Simulation summary

## gas-phase reaction Si(CH3)3(NHSi(CH3)3) + Si(OH)(OSiH3)3 → Si(CH3)3(OSi(OSiH3)3) + Si(CH3)3(NH2), second reactant: a molecular model of a lone silanol; surface modeled: silica
r2SCAN-D4//ωB97X-D3(BJ) results
remark: not checked against measurements
ΔHr(T = 298 K): -62.9 kJ/mol

## gaseous MoCp2(NH2), name: amidobis(cyclopentadienyl)molybdenum
ωB97M-V without VV10//ωB97X-D3(BJ) results
remark: not checked against measurements
electronic contribution to the mean static polarizability: 22.2 Å³

## Ga-Zn-O in the amorphous phase (Ga:Zn at. ratio 1:1), Zn atom (neighbours O at 1.90, 1.97 and 1.99 Å; nearest metal Ga at 2.90 Å; 1.87 Å from the defect) with the most spin in its sphere at an O vacancy (charge +1; the missing O was bonded to 1 Ga and 3 Zn; nearest metals Zn at 1.9 Å, Zn at 1.9 Å, Ga at 2.0 Å, Zn at 2.1 Å and Zn at 3.7 Å)
HSE06 on r2SCAN geometries results
remark: a learned potential made the glass; this form is never the stable one in HSE06
l = 0 component of the spin population in the atom's PAW augmentation sphere: 0.032 electrons
spin-up minus spin-down p occupancy of the atom's PAW sphere: 0.035 electrons
spin-up minus spin-down d occupation in the atom's PAW sphere: 0.007 electrons

## polar o-ZrO₂ with 6.25% of the cations replaced by Ga and 1.56% of the O sites left vacant as compensation, zero external stress, one special quasi-random Zr₃₀Ga₂O₆₃ cell, domain-wall-free switching with interchange of the spacer and polar layers
DFT (r2SCAN) results
remark: the same calculation in r2SCAN+rVV10 missed its lab check; real films switch at far lower fields
homogeneous-switching coercive field from the path's steepest slope, forward: 5.3 MV/cm
Ec,int from the path's maximum slope, backward direction: 2.5 MV/cm

## the gas-phase reaction Al(CH3CH(CH3)O)(CH3)2 + Si(OH)(OSiH3)3 → Al(CH3CH(CH3)O)(CH3)(OH) + Si(CH3)(OSiH3)3, second reactant: a molecular model of a lone silanol; surface modeled: silica
ωB97X-D3(BJ) results
distance between the newly bonded Al and O atoms in the first product: 1.71 angstrom
Mayer bond order of the first product's new aluminum–oxygen bond: 1.19
Hirshfeld charge of Al in the first product: 0.64 e
length of the new silicon–carbon bond in the second reaction product: 1.84 angstrom
Mayer bond order of the second product's new silicon–carbon bond: 1.22
reaction-site Si charge in product 2 (Hirshfeld partitioning): 0.57 e

## gaseous TaOCl⁺, doublet, cation of: chlorooxotantalum
ωB97X-D3(BJ) results
Hirshfeld charge q(Ta): 1.19 e
Hirshfeld charge q(O): -0.24 e
Hirshfeld charge q(Cl): 0.05 e
Hirshfeld ρs(Ta): 1.01
Hirshfeld ρs(O): -0.02
Hirshfeld ρs(Cl): 0.01

## La-doped, O-deficient Pca2_1 Hf₀.₅Zr₀.₅O₂ with La on 6.25% of cation sites and O vacancies on 1.56% (charge-compensating) plus 1.56% (uncompensated) of the O sites, zero pressure, one Hf₁₅Zr₁₅La₂O₆₂ SQS
r2SCAN+rVV10 results
ECN(O): 3.3
mean bond length of oxygen atoms: 2.141 angstrom

## N_O defect in amorphous InGaZnO₄ with a low mass density of 4.75 g cm⁻³, O site, original bond lengths 1.80 Å (Ga), 1.91 Å (Zn), 2.10 Å (Zn)
DFT (r2SCAN) results
remark: a learned potential made the glass; not checked against measurements, and a related check on crystals missed; a single hole may be bound too weakly; one site in one model
correlation energy U including structural relaxation: 1.10 eV